[ωB97M-V with measured sublimation enthalpies and rev-vdW-DF2's formation energy of the solid] reaction Co(iPr-dad)2(g) + SiCl4(g) → CoSi(s) + 4 CH3CHCH2(g) + 4 HCN(g) + 4 HCl(g), iPr-dad: 1,4-diisopropyl-1,4-diazabutadiene (remark: this method missed its lab check): enthalpy change of the reaction at 298 K = 8.39 eV
[rev-vdW-DF2] gaseous Cu2(C9H19N2O)2 in the saturated vapor over solid Cu2(C9H19N2O)2 (C9H19N2O has SMILES CCOC(=NC(C)C)[N-]C(C)C), molecular solid, P21/c, 2 f.u. per primitive cell (remark: this method missed its lab check on differences between like compounds; melting and decomposition are ignored; this method overstates metal-organics' vapor pressures, on average over tenfold; a very soft mode may overstate the entropy and pressure; this functional's sublimation energies depend on the pseudopotentials): mole fraction at T(P_vap = 1 Torr) = 1
[r²SCAN+rVV10] (0001)-oriented wurtzite-type Al₀.₆₇Sc₀.₃₃N between Zr-terminated ZrB₂(0001) electrodes at zero bias, thickness 8 cation layers, zigzag-chain ordering of the minority cation, ZrB₂ in the AlB₂ structure strained to the film's in-plane lattice, single domain, abrupt interfaces (remark: not checked against measurements; carriers spilled into the film in r2SCAN+rVV10, so barriers and fields reflect a pinned band edge, not the interface): Ez in the film (+z along the out-of-plane polarization) = 8.8 MV/cm
[r²SCAN-D4//ωB97X-D3(BJ)] dissociative electron ionisation of an isolated MnCl(CO)₅ molecule giving neutral Mn(CO)₅, Cl⁺ and 2 outgoing electrons (remark: not checked against measurements; the double hybrid and the other functionals disagree): thermochemical threshold at 0 K = 16.08 eV
[HSE06] monoclinic (P21/c) ZrO2 with Y on 12.5% of the cation sites and compensating vacancies on 3.12% of the O sites, with the dopants clustered on neighbouring sites, stress-free, Zr28Y4O62 cell (remark: not checked against measurements): pseudocubic lattice parameter, shortest axis = 5.198 Å, intermediate pseudocubic lattice parameter = 5.213 Å, longest pseudocubic lattice parameter = 5.353 Å
[ωB97X-D3(BJ)] gas-phase abstraction Ru(cymene)(tmm) + OH → Ru(cyclo[C(C(CH3)2)CHCHC(CH3)CHCH])(tmm) + H2O, cymene: p-cymene, tmm: trimethylenemethane: reaction entropy change ΔS at 298 K and a pressure of 1 bar = 10.7 J/(mol K), ΔZPE_rxn = -3.5 kJ/mol
[B2GP-PLYP-D3(BJ)//ωB97X-D3(BJ)] gas-phase dissociative ionization e⁻ + SiMe3I → SiMe2I⁺ + CH3 + 2 e⁻ (remark: not checked against measurements): thermochemical threshold at 0 K = 10.36 eV
[r²SCAN+rVV10] shorted metal-ferroelectric-metal structure of Pca2_1 Hf₀.₅Zr₀.₅O₂(001) with Hf-terminated HfN(111) as top and bottom electrodes, 8 cation planes thick, ordered alloy, rock-salt HfN strained to fit the film, abrupt single-domain model, polarization counted from cubic fluorite, planes counted from the interface that the polarization points away from (remark: not checked against measurements; the electrode is strained by up to 5.3%; the film became distorted at an interface): average cation Bader charge in cation layer 7 = 2.56 e, average cation Bader charge in cation layer 8 = 1.99 e
[ωB97M-V//ωB97X-D3(BJ)] gaseous Ni(iPr-amd)⁺, triplet, cation of: (N,N'-diisopropylacetamidinato)nickel (remark: the singlet is spin-contaminated, so the true gap is probably about twice this): singlet energy relative to the triplet (without ZPE) = 0.31 eV
[r²SCAN+rVV10] clean Ru(0001) surface, reaction HfCl4 → HfCl3* + Cl* at a full inhibitor layer of HCOOH (bound by HCOOH → CHO2* + ½ H2; 7.6 per nm²), less one molecule per cell,, 1.57 nm² supercell (remark: not checked against measurements; a lower path may exist; from a constrained structure, not a true saddle; the inhibitors move aside, over an unknown barrier; the top may be a constrained point on the way into the layer): TS energy relative to separated reactants = -0.10 eV, ΔETS = ETS(with inhibitor) − ETS(without inhibitor), best site on each surface = 2.72 eV
[harmonic transition-state theory on optB88-vdW//rev-vdW-DF2] surface reaction HCOOH_ads → COOH_ads + H_ads on Rh(111) with 9.9 × 10¹⁴ cm⁻² of preadsorbed CO, surface cell area 1.01 nm² (remark: the same calculation in rev-vdW-DF2 missed its lab check on clean surfaces' barriers): decadic logarithm of the forward rate coefficient in s⁻¹ at 200 °C = -0.4, decadic logarithm of the forward rate coefficient in s⁻¹ at 300 °C = 1.8, decadic logarithm of the forward rate coefficient in s⁻¹ at 400 °C = 3.3, base-10 logarithm of the per-site reverse rate constant in s⁻¹ at 300 °C and unit coverages = 5.5, log10 of the reactive sticking coefficient at 300 °C, neglecting site blocking by the layer = -7.1
[PBEsol at r²SCAN's lattice] alpha-quartz silicon(IV) oxide, Zr replacing Si paired with C replacing Si, charge 0, C1 symmetry, local vibrational mode: the 2nd highest of 5, mainly a stretch of O-C, in a phonon gap (remark: its lab check passed, but had no case like this; the structure may be metastable in r2SCAN): harmonic wavenumber = 1004 cm-1